When a defect pair of a N substitutional on O and a Ta substitutional on Hf in HZO (HfZrO4) (#7) (polar orthorhombic phase, Hf and Zr in alternate (001) planes, charge +1, spin 1/2, on the O site with 2 Hf and 1 Zr at a mean 2.11 Å, about C1 symmetry, nucleus: O with 2 Zr at 2.03 to 2.15 Å and 1 Hf at 2.14 Å, 2.86 Å from the atom with the most spin) is calculated with r²SCAN on HSE06 geometries (remark: this charge is never the stable one), the nuclear quadrupole coupling constant of ¹⁷O is 1.71 MHz and the net spin within the atom's Voronoi cell is 0.019 electrons.
When a defect pair of a Hf substitutional on Al and a Zn substitutional on Al in alpha-alumina (#167) (charge +1, spin 1/2, about C1 symmetry, nucleus: O with 4 Al at 1.86 to 1.99 Å, 2.4 Å from the atom with the most spin) is calculated with r²SCAN on HSE06 geometries (remark: HSE06, which gave the structure, may spread the hole too far), the nuclear quadrupole coupling constant of ¹⁷O is 2.51 MHz and the net spin within the atom's Voronoi cell is 0.079 electrons.
We ran r²SCAN on HSE06 geometries on a defect pair of a Ga substitutional on Si and Na at an interstitial site in alpha-quartz silica (charge +1, spin 1/2, about C1 symmetry, nucleus: O with 2 Si at 1.60 to 1.63 Å, 2.54 Å from the atom with the most spin) (remark: HSE06, which gave the structure, may spread the hole too far) and found that its nuclear quadrupole coupling constant of ¹⁷O is -4.51 MHz and its net spin within the atom's Voronoi cell is 0.088 electrons.
We ran r²SCAN on HSE06 geometries on Al on Ge's site next to Y on Ge's site in α-quartz GeO2 (P3121) (charge -1, spin 1/2, about C1 symmetry, nucleus: O with 1 Al at 1.81 Å and 1 Y at 2.22 Å, with the most spin) and found that its nuclear quadrupole coupling constant of ¹⁷O is -14.9 MHz and its net spin within the atom's Voronoi cell is 0.838 electrons.
When a defect pair of a Li substitutional on Ga and a Sn substitutional on Ga in beta-gallium oxide (charge 0, spin 1/2, on the Ga site with 6 O at a mean 2.00 Å and the Ga site with 6 O at a mean 2.00 Å, about C1 symmetry, nucleus: O with 2 Ga at 1.90 to 2.05 Å and 1 Li at 2.15 Å, with the most spin) is calculated with r²SCAN on HSE06 geometries, the nuclear quadrupole coupling constant of ¹⁷O is -12.1 MHz and the net spin within the atom's Voronoi cell is 0.787 electrons.
We ran r²SCAN on HSE06 geometries on a Ni substitutional on Hf in hafnium silicate (HfSiO4) (#141) (charge 0, spin 1, about C1 symmetry, nucleus: O with 1 Si at 1.61 Å, 1 Ni at 2.05 Å and 1 Hf at 2.21 Å, 2.05 Å from the atom with the most spin) and found that its nuclear quadrupole coupling constant of ¹⁷O is 3.16 MHz and its net spin within the atom's Voronoi cell is 0.039 electrons.
When a defect pair of a native O interstitial and a native O interstitial in hafnium oxide (HfO2) (#29) (charge +1, spin 1/2, about C1 symmetry, nucleus: O with 1 O at 1.32 Å and 3 Hf at 2.15 to 2.80 Å, part of the defect, 1.32 Å from the atom with the most spin) is calculated with r²SCAN on HSE06 geometries (remark: this charge is never the stable one; the electron may be partly the host's own), the nuclear quadrupole coupling constant of ¹⁷O is -15.2 MHz and the net spin within the atom's Voronoi cell is 0.269 electrons.
When a defect pair of a Mg substitutional on Zn and a Sn substitutional on Zn in wurtzite zinc oxide (charge +1, spin 1/2, about Cs symmetry, nucleus: O with 4 Zn at 1.96 to 1.99 Å, 3.79 Å from the atom with the most spin) is calculated with r²SCAN on HSE06 geometries (remark: probably depends on the cell's size), the nuclear quadrupole coupling constant of ¹⁷O is -0.35 MHz and the net spin within the atom's Voronoi cell is 0.008 electrons.
When vanadium (V, which isn't a vacancy) on Zr's site in monoclinic ZrO2 (P21/c) (charge -1, spin 1, about C1 symmetry, nucleus: O with 2 Zr at 2.03 to 2.05 Å and 1 V at 2.05 Å, 2.05 Å from the atom with the most spin) is calculated with HSE06 hybrid DFT (remark: the sign means little, as η is near 1), the nuclear quadrupole coupling constant of ¹⁷O is -1.03 MHz and the EFG asymmetry parameter η is 1.
We ran r²SCAN on HSE06 geometries on a defect pair of a native O interstitial and a native O interstitial in cubic yttrium oxide (#206) (charge +1, spin 1/2, about C1 symmetry, nucleus: O with 1 O at 1.46 Å and 3 Y at 2.23 to 2.43 Å, part of the defect, 2.72 Å from the atom with the most spin) and found that its nuclear quadrupole coupling constant of ¹⁷O is -17.9 MHz and its net spin within the atom's Voronoi cell is 0.007 electrons.
When a Hg substitutional on Ti in rutile titanium dioxide (#136) (charge -1, spin 1/2, about Ci symmetry, nucleus: O with 2 Ti at 1.83 to 1.86 Å and 1 Hg at 2.31 Å, 2.31 Å from the atom with the most spin, mean of 2 alike) is calculated with r²SCAN on HSE06 geometries (remark: this charge is never the stable one), the nuclear quadrupole coupling constant of ¹⁷O is -1.98 MHz and the net spin within the atom's Voronoi cell is 0.032 electrons.
When a defect pair of a Ge substitutional on La and a Si substitutional on La in hexagonal lanthanum oxide (#164) (charge +1, spin 1/2, about C1 symmetry, nucleus: O with 1 Ge at 1.87 Å and 5 La at 2.76 to 3.01 Å, 1.87 Å from the atom with the most spin) is calculated with r²SCAN on HSE06 geometries (remark: this charge is never the stable one), the nuclear quadrupole coupling constant of ¹⁷O is -4.55 MHz and the net spin within the atom's Voronoi cell is 0.136 electrons.